First-principles data

Compound; Symmetry; Case; Theory; Spacing of the Ru-Ru neighbours stretched most by the load at 0% strain in tension [Å]; Spacing of the Ru-Ru neighbours stretched most by the load at 1% strain in tension [Å]; Spacing of the Ru-Ru neighbours stretched most by the load at 2.5% strain in tension [Å]; Spacing of the Ru-Ru neighbours stretched most by the load at 5% strain in tension [Å]
ruthenium (Ru); Fm-3m; under a constant hydrostatic tension of 2 GPa, in tension along [100], other stresses relaxed, stress and strain counted from the hydrostatic state; DFT (r2SCAN); 2.682; 2.691; 2.705; 2.731